## CaLa2SnO6 in R3
r2SCAN results
volume: 14.5 Å³/atom

## CsRbAsH in Cm
r2SCAN+rVV10 results
hole mass (along b): 0.53 m_e
hole mass (at 2° from the normal to the bc plane): 2.3 m_e
hole mass (at 2° from c): 9.7 m_e

## KNiScCl6 in P312, #149
r2SCAN+U+rVV10 results
mean Bader charge (K): 0.88 e
mean Bader charge (Ni): 1.19 e
mean Bader charge (Sc): 2.02 e
mean Bader charge (Cl): -0.68 e

## La2Ir3ZnAl4 in P-4m2, 193Ir Mössbauer spectrum
r2SCAN results
mean isomer shift against Ir metal: 1.40 mm/s

## CaPd3B in P21/m, #11
r2SCAN results
interband ε2 (3 eV): 11
interband ε2 (5 eV): 5.1

## BaCuZn2 in Cmcm
r2SCAN results
nearest neighbours (Cu–Zn): 2.51 Å
nearest neighbours (Ba–Cu): 3.16 Å

## Sc3Hf2Si4 in P41212, #92
r2SCAN results
shear modulus: 74.0 GPa
Young's modulus: 184 GPa
Poisson ratio: 0.24
density: 6.04 g/cm³
hydrostatic bulk modulus: 119 GPa
universal anisotropy index: 0.13

## BaMnRuO6 in P312, #149
r2SCAN+U results
mean Bader basin volume (Ba): 25.4 Å³
mean Bader basin volume (Mn): 6.7 Å³
mean Bader basin volume (Ru): 9.5 Å³
mean Bader basin volume (O): 14.4 Å³

## C12H18Mn3N4O18 in P-1, #2
r2SCAN+U+rVV10 shifted to the HSE06 gap results
refractive index at long wavelengths: 1.72
electronic permittivity: 2.95
refractive index at 589 nm: 1.76
birefringence at long wavelengths: 0.329
birefringence at 589 nm: 0.364
onset of direct absorption at 1 per μm: 2.67 eV

## PaTe2Br2 in C2/m, #12
HSE06 results
sizes of the largest moments within atomic spheres (Pa): 0.92 μB

## Hf3Zr3NbN8 in R-3m
r2SCAN results
states at the Fermi level per eV per atom of its element (Hf 5d): 0.24
states at the Fermi level per eV per atom of its element (Zr 4d): 0.44
states at the Fermi level per eV per atom of its element (Nb 4d): 0.92
states at the Fermi level per eV per atom of its element (N 2p): 0.10

## Na2PuGeTe4 in P2/m, #10
r2SCAN+rVV10 results
energy above hull: 75 meV/atom
cohesive energy: 3.37 eV/atom
density: 5.94 g/cm³
formation energy with spin-orbit coupling: -0.865 eV/atom